Compound; Symmetry; System; Method; Remark; Result
pseudomorphic Al0.25Ga0.75N on GaN(0001); -; "Al atom (bonded to 1 H at 1.76 Å and 4 N at 1.93 to 2.00 Å; bonded to the added H; 1.6 Å into the Al0.25Ga0.75N from the interface at the Ga face (0001) of GaN) at interstitial H (charge -1; 2.3 Å into the Al0.25Ga0.75N from the interface at the Ga face (0001) of GaN) in a stack"; r2SCAN ΔSCF on HSE06 geometries; "atoms' shifts narrowly missed their lab check; one small model of the interface; the alloy is an ordered stand-in; the frozen core made Al's shifts 12% off in test molecules"; ΔEB(Al 2p) with respect to the mean EB inside the Al₀.₂₅Ga₀.₇₅N without the defect -0.57 eV
MgO (magnesia); -; nitrogen on the oxygen site neighboring lithium on the magnesium site (N_O–Li_Mg), global-minimum configuration found for each charge state; hybrid DFT (HSE06); "the supercell may bias an open shell's anisotropy; not checked against measurements"; "ΔE^f (q = +3, EF = Ev, hydrostatic, ΔV/V0 = -1.5%) 235 meV; ΔE^f (q = +3, EF = Ev, hydrostatic, ΔV/V0 = +1.5%) -238 meV; change in defect formation energy at -2% biaxial strain in the (001) plane, most favorable orientation, charge state +3, Fermi level at the VBM 534 meV; change in defect formation energy at +2% biaxial strain in the (001) plane, most favorable orientation, charge state +3, Fermi level at the VBM -410 meV; ΔE_form (-1% strain, uniaxial stress ∥ [110], q = +3, EF at VBM, most stable orientation) 135 meV; ΔE_form (+1% strain, uniaxial stress ∥ [110], q = +3, EF at VBM, most stable orientation) -46 meV"
monoclinic HfO2; P21/c; C on O's site next to Zr on Hf's site, charge +3, spin 1/2, on the O site with 3 Hf at a mean 2.08 Å, about C1 symmetry, nucleus: Hf with 7 O at 2.07 to 2.20 Å, 2.91 Å from the atom with the most spin; DD-PBE0 on HSE06 geometries; -; site spin magnetisation (Voronoi-cell integration) 0.008 electrons
amorphous Ga-Zn mixed oxide with a molar Ga-to-Zn ratio of 5:1; -; O atom (neighbours Ga at 1.82 Å (which has 4 O), Ga at 1.96 Å (4 O), Zn at 2.07 Å (6 O)), pristine, quenched model 6, 1 eV broadening, energies calibrated against the measured ZnO peak; r2SCAN with half a core hole; "such values missed their lab check; a learned potential made the glass"; "onset energy of the oxygen K-edge NEXAFS spectrum at the 0.25 Mb level 532.02 eV; centre of gravity of the oxygen K-edge X-ray absorption spectrum over 528–548 eV 538.94 eV; energy of the 1st of 2 peaks in the oxygen K-edge X-ray absorption spectrum 534.5 eV; position of the 2nd of 2 oxygen K-edge absorption peaks 541.4 eV"
ZnO (zinc(II) oxide); -; vanadium on the zinc site, defect charge +1, spin magnetic moment 2 μB; DFT (r2SCAN); -; "on-site force constant of V along the softest direction 17.4 eV/Å²; V self-force constant in the principal direction of intermediate stiffness 20.3 eV/Å²; on-site force constant of V along the stiffest direction 20.3 eV/Å²"
amorphous 2:1:3 indium-gallium-zinc oxide; -; "Zn atom (neighbours O at 1.88, 1.93 and 2.03 Å; H at 1.66 Å; nearest metal Zn at 2.66 Å; 1.66 Å from the defect) at interstitial H (charge -1; as H on metal; nearest metals Zn at 1.7 Å, Zn at 1.8 Å, Zn at 1.9 Å, Ga at 3.5 Å and In at 3.5 Å)"; HSE06 ΔSCF on r2SCAN geometries; "not checked against measurements; a learned potential made the glass; usually not the lowest form at this charge; includes a lasting rearrangement of the glass; without the cell's charged background, about 0.2 eV higher per unit of positive charge"; zinc 2p core-level binding energy minus its mean value in the film without defects -0.35 eV
O vacancy with added F near the HfO₂/Si(001) interface; -; in amorphous HfO₂, 1.1 Å from interface 1, where the upper (001) face of Si meets HfO₂; TASK; "one site in one model; one charge is only metastable; includes a wider rearrangement of the stack; the same calculation in HSE06 missed its lab check"; Fermi energy relative to the Si VBM at which charge states +1 and 0 are equally stable 1.69 eV
O_i defect in amorphous Ga-Zn oxide, cation ratio Ga:Zn = 1:1; -; at a site where it rests at charge 0 as a peroxide ion, with O bonded to Zn at 1.96 Å, Zn at 2.07 Å, and O bonded to Zn at 2.03 Å, Zn at 2.16 Å, Zn at 2.19 Å, Zn at 2.42 Å; hybrid DFT (HSE06); "a learned potential made the glass; not checked against measurements, and a related check on crystals missed; a single hole may be bound too weakly; one site in one model; may include the glass's own relaxation; a lower form of another sort isn't counted"; "(0/-1) level's depth below the conduction band minimum 1.07 eV; (-1/-2) level's depth below the conduction band minimum 2.12 eV; (0/-1) level relative to the valence band maximum 1.70 eV; (-1/-2) level relative to the valence band maximum 0.65 eV"
(100) face of cubic TaN carrying 20.8 adsorbed oxygen atoms per nm², with no adsorbates beforehand; -; reaction H2O(g) → O(surface) + H2(g), simulation cell with a 0.77 nm² cross-section parallel to the surface; rev-vdW-DF2//r2SCAN+rVV10; "not checked against measurements; a rebuilt layer, which a real surface needn't reach; r2SCAN+rVV10's magnetism here may be an artefact; the slab may be too thin; the starting surface has a lower form"; avg. reaction energy, zero to current coverage -1.68 eV
amorphous 5:1:6 indium-gallium-zinc oxide; -; "O atom (of a hydroxyl; neighbours In at 2.06 Å (which has 6 O), In at 2.42 Å (5 O); H at 0.983 Å; 0.98 Å from the defect) at interstitial H (charge +1; as a hydroxyl; nearest metals Ga at 2.4 Å, In at 2.6 Å, Zn at 2.9 Å, In at 3.1 Å and In at 3.2 Å)"; r2SCAN with half a core hole; "such values missed their lab check; a learned potential made the glass"; "O K-edge XANES onset shift (same atom, with defect minus without) 1.05 eV; shift of the intensity-weighted mean energy of the O K-edge absorption vs. the same atom with the defect absent 1.08 eV"
extra Co atom in ordinary-density amorphous SiO₂ built by bond switching; -; lowest-energy site per supercell, averaged over supercells; r2SCAN+rVV10 on r2SCAN geometries; "not checked against measurements; the glass is a bond-switching model; charge or spin leaves the guest in some cells; inside a band"; (+3/+2) level relative to the valence band maximum -1.46 eV
vapor-phase conversion of GaF₃ to Ga(N(CH₃)₂)F₂ by protonolysis with HN(CH₃)₂ (byproduct HF); -; -; collision-limit rate theory on PBE0-D3(BJ)//ωB97X-D3(BJ); "the same calculation in ωB97M-V missed its lab check on rates; no saddle was found, and the real rate may be far lower; the pair may be trapped as a complex"; "upper bound on log10 k_HPL at 100 °C (k in cm³/molecule/s) -12.7; upper bound on log10 k_HPL at 200 °C (k in cm³/molecule/s) -12.2; upper bound on log10 k_HPL at 300 °C (k in cm³/molecule/s) -11.8; upper bound on log10 k_HPL at 400 °C (k in cm³/molecule/s) -11.5"
InGaZnO4; P2/m; interstitial O next to interstitial O, with its cations ordered, net spin 0 μB at charge 0 and 1 μB at charge -1, in a metastable form at charge 0; DD-r2SCAN; "a lower electronic state was found; it has rearranged away from the named sites; one charge is never the lowest (negative U); the pair isn't bound at some charges; such values missed their lab check"; E(q = 0, Req of q = -1) − E(q = 0, Req of q = 0) 2.87 eV
amorphous In-Ga-Zn oxide (In:Ga:Zn = 1:3:2); -; Ga atom (bonded to 4 O at 1.80 to 1.86 Å) (the higher in coupling of 2 such), defect-free, quenched sample 6; HSE06 on r2SCAN geometries; "such values missed their lab check; a learned potential made the glass"; ⁷¹Ga quadrupole coupling C_Q (eQV_zz/h) 7.8 MHz
surface reaction MoO(C₆H₆)_ads → Mo(C₆H₆)_ads + O_ads on Mo(110) with 10.7 × 10¹⁴ cm⁻² of preadsorbed O; -; 1.12 nm² of surface per periodic cell; harmonic transition-state theory on rev-vdW-DF2; "this method missed its lab check on clean surfaces' barriers; the layer rearranges into a higher form than its reference, and a lower one may exist; the layer has a lower arrangement that the search missed; the barrier may be far too high, as the path may not begin at the reactant's lowest pose; may be too fast, as any rise to the separated fragments isn't counted"; log10 of the forward rate constant in s⁻¹ at 400 °C 0.6
4H-carborundum; -; scandium on the silicon site neighboring scandium on the silicon site (Sc_Si–Sc_Si), 4H polytype, charge -1, spin 1/2, on the quasi-cubic site of Si and the quasi-cubic site of Si, about C1 symmetry, nucleus: Sc with 4 C at 2.09 to 2.14 Å, part of the defect, 2.09 Å from the atom with the most spin; DD-PBE0 on HSE06 geometries; transition-metal guests' couplings missed their lab check; "Fermi contact hyperfine coupling of ⁴⁵Sc 11.8 MHz; ⁴⁵Sc dipolar hyperfine coupling constant T (A∥ = a_iso + 2T) 28.5 MHz"
amorphous In-Ga oxide (In:Ga = 1:1); -; "O atom (bonded to 1 In and 2 Ga; 3.30 Å from the defect) at an O vacancy (charge +2; the missing O was bonded to 2 In and 1 Ga; nearest metals In at 2.1 Å, In at 2.7 Å, Ga at 3.0 Å, Ga at 3.0 Å and Ga at 3.2 Å)"; DFT (r2SCAN); "such values missed their lab check; a learned potential made the glass; includes a lasting rearrangement of the glass"; "¹⁷O NMR quadrupolar coupling parameter C_Q 5.54 MHz; EFG asymmetry parameter η 0.52"
Ba-Mo co-doped m-HfO₂ (P21/c), 3.12 cat% Ba and 3.12 cat% Mo; -; zero external stress, random alloy modelled by one Hf₃₀BaMoO₆₄ SQS; DFT-LDA; not checked against measurements; energy relative to the polar o-phase (Pca2_1) -37.6 meV per formula unit
amorphous In-Ga mixed oxide with a molar In-to-Ga ratio of 2:1; -; "In atom (bonded to 5 O and 1 H; to 6 O without the defect; 2.20 Å from the defect) at an O vacancy holding one H (charge -1; as H on metal; the missing O was bonded to 1 In and 2 Ga; nearest metals Ga at 1.8 Å, Ga at 2.0 Å, In at 2.4 Å, Ga at 2.8 Å and In at 3.1 Å)"; LAK on r2SCAN geometries; "such values missed their lab check, which had only other elements; a learned potential made the glass; it may ionize in a larger cell; metals trap two of the electrons, and in HSE06 such forms are almost never as stable as charge +1"; C_Q(¹¹⁵In) 139 MHz
a free-standing (100) film of 6 cation layers cut from non-polar orthorhombic (Pbcn) Hf0.5Zr0.5O2; -; indexed on a 4.9 × 5.7 × 5.2 Å cell, Hf and Zr in alternate planes, with 1 × (O replaced by NH) on each face per 30 Å² cell; r2SCAN+rVV10; "not checked against measurements; it may have no barrier to the lower form; sensitive to the arrangement of H; only metastable"; abs. face-to-face vacuum-level offset 0.00 eV
thermal ALD of Ni₂Al₃ on Al-terminated Ni₂Al₃(101̄1) using Ni(iPr-amd)2, AlCl₃ and H₂ dosed in that order; -; doses: 10 Pa for 2 s then 100 Pa for 10 s then 100 Pa for 10 s, with 5 s purges, iPr-amd: N,N'-diisopropylacetamidinate; a mean-field microkinetic model on RPBE//rev-vdW-DF2 (worse than guessing on published processes); "this model missed its lab check; the precursor already loosens a ligand as it lands; the model has no sink for the precursor's carbon, so any that stays limits growth; saturation is unsure, as dense layers rebuild the surface; no growth of Ni2Al3; that may be false, as this functional puts deposition too far uphill"; "net number of Al atoms deposited per unit area per cycle at 400 °C -0.026 atoms/nm²; net number of Ni atoms deposited per unit area per cycle at 400 °C 0.00 atoms/nm²"
In_As point defect near the HfO₂/In-terminated InAs(001) heterointerface; -; 1.1 Å into the InAs from interface 2, the lower cation-terminated (001) face of InAs against HfO2, at a site bonded to 4 In; hybrid DFT (HSE06); "one site in one model; this method missed its lab check"; isotropic In-115 hyperfine coupling constant of the atom with the largest spin density, charge state +3 5471.1 MHz
non-crystalline As₂Se₃; -; one Ar atom; transition-state theory on r2SCAN+rVV10; "not checked against measurements; a learned potential made the glass; uncertain by an order of magnitude or more; a real film may be far more permeable; in some cells one of the path's saddles is unconfirmed, so the barrier may be too low, or a lower path may be missing, or the top is approximate, as no saddle converged"; "decadic logarithm of the gas permeability coefficient in mol/(m s Pa), low-concentration limit, 25 °C, median of 5 model cells -31.0; decadic logarithm of the gas permeability coefficient in mol/(m s Pa), low-concentration limit, 200 °C, median of 5 model cells -24.7; decadic logarithm of the gas permeability coefficient in mol/(m s Pa), low-concentration limit, 400 °C, median of 5 model cells -21.5"
AlN (aluminium nitride); -; magnesium on the aluminum site neighboring boron on the aluminum site (Mg_Al–B_Al), charge 0, spin 1/2, about Cs symmetry, nucleus: Al with 4 N at 1.89 to 1.90 Å, 4.6 Å from the atom with the most spin, mean of 2 alike; PBEsol on HSE06 geometries; -; "e²qQ/h of ²⁷Al 0.97 MHz; site spin magnetisation (Voronoi-cell integration) 0.005 electrons"
extra Ti atom in OSG (SiCOH) with a methyl group on every Si; -; in charge state +1, mean value across supercells; r2SCAN+rVV10 on r2SCAN geometries; "not checked against measurements; the glass is a bond-switching model; a saddle is unconfirmed; an electronic state is unsure; a lower path may be missing"; migration barrier over 10 Å from the lowest-energy site 1.97 eV
amorphous 3:1:1 indium-gallium-zinc oxide; -; "O atom (bonded to 4 In; 2.84 Å from the defect) at interstitial H (charge -1; as H on metal; nearest metals In at 1.8 Å, In at 2.2 Å, In at 2.8 Å, Ga at 3.6 Å and In at 3.6 Å)"; HSE06 on r2SCAN geometries; "such values missed their lab check; a learned potential made the glass; the structure isn't a minimum in HSE06; usually not the lowest form at this charge; includes a lasting rearrangement of the glass"; ¹⁷O NMR quadrupolar coupling parameter C_Q 1.96 MHz
bilayer of BiTeI (Te-Bi-I from the bottom) on BiTeI (I-Bi-Te from the bottom) in AcB BcA stacking; -; stacking sequence read from the bottom up, capital letters denote anions; r2SCAN+rVV10; not checked against measurements; "energy relative to AcB CaB stacking 112.84 meV per unit cell; spacing of the atomic planes bounding the van der Waals gap 4.116 Å"
monoclinic gallia; -; iridium on the gallium site (Ir_Ga), net charge +1, electron spin 1/2, host Ga site with 6 bonds to O averaging 2.00 Å, symmetry close to Cs; DD-PBE0 on HSE06 geometries; -; "net unpaired spin on all gallium atoms combined 0.01 electrons; net unpaired spin on all iridium atoms combined 0.72 electrons; net unpaired spin on all oxygen atoms combined 0.27 electrons"
atomic Cl adsorbed on Si-terminated MnP-type RhSi(011) (axes b < a < c) precovered with 12.6 Si per nm²; -; 1.58 nm² of surface per periodic cell; r2SCAN+rVV10//rev-vdW-DF2; "the same calculation in rev-vdW-DF2 missed its lab check on clean surfaces; the surface itself rearranges; the search may have missed a lower arrangement of the layer"; "adsorption energy (negative values indicate binding) -3.56 eV; change in adsorption energy relative to the clean surface (positive = weaker binding) 0.17 eV"
adsorbate-free RuAl(110); -; ordered monolayer of the thiol C11H24OS (R-SH → RS* + ½ H2, R = 11-hydroxyundecyl), 1-molecule cell, 3.99 molecules/nm²; optB88-vdW on rev-vdW-DF2 geometries; "this kind of calculation missed its lab check; r2SCAN+rVV10's magnetism here may be an artefact; such changes were mostly too negative; noisy by about 0.05 eV"; work function difference (coated minus uncoated) -1.14 eV
ferroelectric o-phase (Pca21) Hf₀.₅Zr₀.₅O₂ (001) layer between two grounded Mo (110) contacts; -; N = 8 cation planes, ordered solid solution, bcc Mo coherently strained to the film, abrupt single-domain slab, P measured from cubic Fm-3m fluorite, one monolayer of Ru in place of the top electrode's first plane, polarized toward the top interface; PBEsol with a finer k-mesh on r2SCAN+rVV10 geometries; "the same calculation in HSE06 missed its lab check; an electrode reconstructed"; "EC − EF at the interface that the polarisation points away from 1.46 eV; φBn at the interface where P points from the film into the electrode 2.29 eV; hole barrier height for polarization directed away from the interface 2.60 eV; hole barrier height for polarization directed toward the interface 1.77 eV"
hydrolysis of Si(GeH₃)₂(OH)–GeH₃ (a cluster mimicking SiGe) at the Si–Ge bond promoted by H₃PO₄(aq); -; 3 additional explicit water molecules, 1 M etchant, direct pathway without adduct formation; ωB97M-V/SMD//B3LYP-D4; this method missed its lab check; "ΔG of the reactant complex vs. separated reactants (25 °C) 10.2 kJ mol⁻¹; Gibbs free energy ΔG of transition state 1 (where Si–O forms, Si–Ge breaks and H is transferred) relative to the reactants at infinite separation at 25 °C 96.5 kJ mol⁻¹; ΔG(separated reactants → intermediate) at 25 °C, with the bond cleaved and a new substituent on the central atom 82.3 kJ mol⁻¹; free energy of the second transition state (2 hydrogen transfers) with respect to the isolated reactants at 25 °C 84.6 kJ mol⁻¹; G_rel of the product complex (25 °C, reference: infinitely separated reactants) -51.0 kJ mol⁻¹"